DFT results

compound	system	method	remark	initial-state O 1s binding-energy shift (relative to its element's mean in the defect-free film) [eV]	initial-state O 1s binding-energy shift (relative to the same atom without the defect) [eV]
amorphous InGaZnO4	O atom (bonded to 1 In and 2 Ga; 3.39 Å from the defect) at an O vacancy holding two H (charge +2; as one H on metal and a hydroxyl; the missing O was bonded to 3 In and 1 Zn; nearest metals Zn at 1.7 Å, In at 2.2 Å, In at 2.3 Å, In at 2.5 Å and Zn at 3.0 Å)	r2SCAN meta-GGA	not checked against measurements; a learned potential made the glass; without the cell's charged background, about 0.2 eV higher per unit of positive charge; with the core hole its sign may differ	-0.23	0.05